Within r²SCAN, ordered In0.5Al0.5P0.25Sb0.75 in P4mm, #99 is found to have a density of states within about 0.2 eV of the Fermi level of 0.428 states/eV per atom. TaW3 in Immm was studied in WC, where its density of states within about 0.2 eV of the Fermi level equals 0.370 states/eV per atom and its mean Fermi velocity equals 7.864 10⁵ m/s.